A15 V3Pt (Pm-3n), at 6 GPa by TM -> density of states N(E) averaged over approximately EF ± 0.2 eV 1.383 states/eV per atom